With r2SCAN, we obtain for one impact of a neutral 50 eV Ar atom on adsorbate-free monoclinic HfO₂(-111) (incident along the normal, on a line that passes 0.80 Å from O 1.2 Å below the top and 1.59 Å from Hf 1.2 Å below the top, slab at 0 K, at the moment of the greatest force on the projectile) (remark: not checked against measurements; one trajectory, not a mean) a system potential energy measured from that of the unperturbed target and the free projectile of 21.40 eV.
Calculations on one impact of a neutral 15 eV Ar atom on bare Si(100), with buckled dimers (p(2×2)) (incident along the normal, aimed at a point 0.1 Å from the highest Si atom, on a line that passes 0.10 Å from Si at the top and 1.82 Å from Si 1.4 Å below the top, slab at 0 K, at the moment of the greatest force on the projectile) with r2SCAN (remark: not checked against measurements; one trajectory, not a mean) yield a system potential energy measured from that of the unperturbed target and the free projectile of 5.77 eV.
Calculations on one impact of a neutral 6.8 eV Xe atom on pristine Pt(111) (incidence angle 30° from the surface normal, impact parameters 1.18 and 1.58 Å to two top-layer Pt atoms, slab at 0 K, at peak force on the projectile) with r2SCAN+rVV10 on r2SCAN geometries (remark: not checked against measurements; one trajectory, not a mean) yield a system potential energy measured from that of the unperturbed target and the free projectile of 3.17 eV.
With r2SCAN+rVV10 on r2SCAN geometries, we obtain for one impact of a neutral 8 eV He atom on pristine W(100) (incident along the normal, on a line that passes 1.63 Å from W at the top and 1.06 Å from W 1.5 Å below the top, slab at 0 K, at the moment of the greatest force on the projectile) (remark: not checked against measurements; one trajectory, not a mean) a system potential energy measured from that of the unperturbed target and the free projectile of 6.74 eV.